{"formula": "rhombohedral Bi2Te3", "sg": "R-3m", "case": "Ru on Bi's site", "xc": "DD-RSH-CAM", "distance from the Ru atom to its nearest neighbour, Te (charge 0) [Å]": 2.71, "displacement of the Ru atom from the lattice site (charge 0) [Å]": 0.32, "distance from the Ru atom to its nearest neighbour, Te (charge -1) [Å]": 2.68, "displacement of the Ru atom from the lattice site (charge -1) [Å]": 0.31}
{"formula": "zinc-blende CdTe", "sg": "F-43m", "case": "Ru on Cd's site", "xc": "DD-RSH-CAM", "distance from the Ru atom to its nearest neighbour, Te (charge +2) [Å]": 2.52, "displacement of the Ru atom from the lattice site (charge +2) [Å]": 0.08, "distance from the Ru atom to its nearest neighbour, Te (charge +1) [Å]": 2.71, "displacement of the Ru atom from the lattice site (charge +1) [Å]": 0.03, "distance from the Ru atom to its nearest neighbour, Te (charge 0) [Å]": 2.75, "displacement of the Ru atom from the lattice site (charge 0) [Å]": 0.03}